DFT results

With r²SCAN, we obtain for an O atom (bonded to 3 Ga; 3.91 Å from the defect) at interstitial H (charge -1; as H on metal; nearest metals Ga at 1.7 Å, Zn at 1.7 Å, Ga at 3.0 Å, Ga at 3.1 Å and Ga at 3.2 Å) in amorphous Ga-Zn oxide (Ga:Zn = 5:1) (remark: such values missed their lab check; a learned potential made the glass; usually not the lowest form at this charge; includes a lasting rearrangement of the glass) a ¹⁷O quadrupole coupling constant (C_Q) of 4.68 MHz and an asymmetry parameter η of the electric field gradient tensor of 0.65.
Calculations on an O atom (bonded to 1 Ga and 3 Zn at 1.92 to 2.12 Å) in amorphous gallium-zinc oxide (2:1 Ga:Zn) (quenched structure 5, no defects) with r²SCAN (remark: such values missed their lab check; a learned potential made the glass) yield a ¹⁷O quadrupole coupling constant (C_Q) of -1.34 MHz and an asymmetry parameter η of the electric field gradient tensor of 0.65.
With LAK on r2SCAN geometries, we obtain for an O atom (bonded to 1 In and 2 Ga; 1.95 Å from the defect) at interstitial H (charge +1; as a hydroxyl; nearest metals Ga at 2.4 Å, Ga at 2.6 Å, Ga at 2.9 Å, Ga at 2.9 Å and In at 3.1 Å) in amorphous indium-gallium oxide (1:5 In:Ga) (remark: such values missed their lab check; a learned potential made the glass; includes a lasting rearrangement of the glass; the sign means little, as η is near 1) a ¹⁷O quadrupole coupling constant (C_Q) of -4.02 MHz.
Calculations on an O atom (bonded to 2 In and 2 Zn; 3.65 Å from the defect) at interstitial H (charge -1; as a hydroxyl; nearest metals Zn at 2.4 Å, Zn at 2.5 Å, In at 2.9 Å, Zn at 3.0 Å and In at 3.1 Å) in amorphous indium-zinc oxide (1:2 In:Zn) with LAK on r2SCAN geometries (remark: such values missed their lab check; a learned potential made the glass; it may ionize in a larger cell; metals trap two of the electrons, and in HSE06 such forms are almost never as stable as charge +1; includes a lasting rearrangement of the glass) yield a ¹⁷O quadrupole coupling constant (C_Q) of -3.94 MHz.
With r²SCAN, we obtain for an O atom (bonded to 1 Ga and 2 Zn at 1.84 to 1.94 Å) (the higher in coupling of 2 such) in amorphous Ga-Zn oxide (Ga:Zn = 1:2) (defect-free, quenched sample 5) (remark: such values missed their lab check; a learned potential made the glass) a ¹⁷O quadrupole coupling constant (C_Q) of 5.37 MHz and an asymmetry parameter η of the electric field gradient tensor of 0.56.
With r²SCAN, we obtain for an O atom (bonded to 1 In, 1 Ga and 1 Zn; 2.78 Å from the defect) at an O vacancy holding one H (charge -1; as H on metal; the missing O was bonded to 1 In and 2 Ga; nearest metals In at 1.8 Å, Ga at 1.8 Å, Ga at 2.4 Å, Ga at 3.2 Å and Ga at 3.3 Å) in a-In–Ga–Zn–O with cation ratio In:Ga:Zn = 1:4:1 (remark: such values missed their lab check; a learned potential made the glass; metals trap two of the electrons, and in HSE06 such forms are almost never as stable as charge +1) a ¹⁷O quadrupole coupling constant (C_Q) of 5.72 MHz and an asymmetry parameter η of the electric field gradient tensor of 0.54.
With r²SCAN, we obtain for an O atom (neighbours Zn at 2.00 Å (which has 4 O), In at 2.10 Å (6 O), In at 2.12 Å (5 O); 3.22 Å from the defect) at an O vacancy holding one H (charge +1; as H on metal; the missing O was bonded to 3 In and 1 Zn; nearest metals In at 2.1 Å, In at 2.2 Å, In at 2.6 Å, Zn at 3.3 Å and In at 3.4 Å) in amorphous indium-zinc oxide (5:1 In:Zn) (remark: such values missed their lab check; a learned potential made the glass) a ¹⁷O quadrupole coupling constant (C_Q) of 4.72 MHz and an asymmetry parameter η of the electric field gradient tensor of 0.54.
Calculations on an O atom (bonded to 2 In and 1 Ga; 2.13 Å from the defect) at an O vacancy with one H 4.3 Å away (charge +1; as H on metal; the missing O was bonded to 1 In and 2 Ga; the metals nearest to the vacant site are Ga at 1.9 Å, In at 2.0 Å, Ga at 2.3 Å, In at 2.9 Å and Ga at 3.5 Å) in amorphous indium-gallium oxide (1:2 In:Ga) with HSE06 on r2SCAN geometries (remark: such values missed their lab check; a learned potential made the glass) yield a ¹⁷O quadrupole coupling constant (C_Q) of 4.20 MHz.
With HSE06 on r2SCAN geometries, we obtain for an O atom (bonded to 1 Ga and 3 Zn at 1.93 to 2.00 Å) in amorphous Ga-Zn oxide (Ga:Zn = 1:1) (defect-free, quenched sample 5) (remark: such values missed their lab check; a learned potential made the glass) a ¹⁷O quadrupole coupling constant (C_Q) of 3.39 MHz.
Calculations on an O atom (bonded to 1 In and 2 Ga; 3.82 Å from the defect) at an O vacancy holding one H (charge +1; as H on metal; the missing O was bonded to 3 In; nearest metals In at 2.0 Å, In at 2.1 Å, In at 2.4 Å, Ga at 3.1 Å and Zn at 3.3 Å) in a-In–Ga–Zn–O with cation ratio In:Ga:Zn = 2:3:1 with HSE06 on r2SCAN geometries (remark: such values missed their lab check; a learned potential made the glass; the sign means little, as η is near 1) yield a ¹⁷O quadrupole coupling constant (C_Q) of -5.58 MHz.
Calculations on an O atom (bonded to 3 In and 1 Zn; 3.88 Å from the defect) at interstitial H (charge -1; as H on metal; nearest metals In at 1.8 Å, In at 1.9 Å, In at 3.0 Å, In at 3.4 Å and Zn at 3.7 Å) in amorphous indium-zinc oxide (2:1 In:Zn) with LAK on r2SCAN geometries (remark: such values missed their lab check; a learned potential made the glass; usually not the lowest form at this charge; includes a lasting rearrangement of the glass) yield a ¹⁷O quadrupole coupling constant (C_Q) of 3.27 MHz.
With r²SCAN, we obtain for an O atom (bonded to 1 In, 1 Ga and 1 Zn; 3.94 Å from the defect) at interstitial H (charge +1; as a hydroxyl; nearest metals Ga at 2.4 Å, Ga at 2.5 Å, Zn at 2.9 Å, In at 3.1 Å and Ga at 3.2 Å) in a-In–Ga–Zn–O with cation ratio In:Ga:Zn = 1:2:1 (remark: such values missed their lab check; a learned potential made the glass; the sign means little, as η is near 1) a ¹⁷O quadrupole coupling constant (C_Q) of 5.34 MHz and an asymmetry parameter η of the electric field gradient tensor of 0.91.
Calculations on an O atom (bonded to 1 In, 1 Ga and 1 Zn; 2.58 Å from the defect) at an O vacancy holding one H (charge -1; as H on metal; the missing O was bonded to 3 In and 1 Zn; nearest metals In at 2.1 Å, In at 2.1 Å, In at 2.4 Å, Zn at 2.4 Å and Zn at 3.0 Å) in amorphous InGaZnO4 with LAK on r2SCAN geometries (remark: such values missed their lab check; a learned potential made the glass; it may ionize in a larger cell; metals trap two of the electrons, and in HSE06 such forms are almost never as stable as charge +1) yield a ¹⁷O quadrupole coupling constant (C_Q) of 4.26 MHz.
Calculations on an O atom (bonded to 1 Ga and 2 Zn; 3.47 Å from the defect) at an O vacancy (charge +2; the missing O was bonded to 4 Zn; nearest metals Zn at 2.1 Å, Zn at 2.6 Å, Zn at 2.7 Å, Zn at 2.8 Å and Zn at 3.4 Å) in amorphous gallium-zinc oxide (1:5 Ga:Zn) with r²SCAN (remark: such values missed their lab check; a learned potential made the glass) yield a ¹⁷O quadrupole coupling constant (C_Q) of 5.07 MHz and an asymmetry parameter η of the electric field gradient tensor of 0.21.
With r²SCAN, we obtain for an O atom (bonded to 2 In, 1 Ga and 1 Zn; 3.08 Å from the defect) at an O vacancy holding one H (charge +1; as H on metal; the missing O was bonded to 2 In and 1 Ga; nearest metals Ga at 1.8 Å, In at 2.5 Å, In at 2.5 Å, Zn at 3.2 Å and In at 3.6 Å) in amorphous In-Ga-Zn oxide (In:Ga:Zn = 5:1:6) (remark: such values missed their lab check; a learned potential made the glass) a ¹⁷O quadrupole coupling constant (C_Q) of 3.42 MHz and an asymmetry parameter η of the electric field gradient tensor of 0.43.
Calculations on an O atom (bonded to 2 In and 2 Ga; 3.57 Å from the defect) at an O vacancy (charge +2; the missing O was bonded to 2 In and 1 Ga; nearest metals Ga at 2.0 Å, In at 2.2 Å, In at 2.6 Å, In at 3.0 Å and Ga at 3.4 Å) in amorphous indium-gallium oxide (2:1 In:Ga) with HSE06 on r2SCAN geometries (remark: such values missed their lab check; a learned potential made the glass) yield a ¹⁷O quadrupole coupling constant (C_Q) of 3.09 MHz.
Calculations on an O atom (bonded to 1 In and 2 Ga; 2.71 Å from the defect) at an O vacancy (charge +2; the missing O was bonded to 1 In, 1 Ga and 1 Zn; nearest metals Ga at 2.1 Å, Zn at 2.1 Å, In at 2.2 Å, Ga at 3.1 Å and Ga at 3.3 Å) in a-In–Ga–Zn–O with cation ratio In:Ga:Zn = 3:2:1 with HSE06 on r2SCAN geometries (remark: such values missed their lab check; a learned potential made the glass) yield a ¹⁷O quadrupole coupling constant (C_Q) of 6.57 MHz.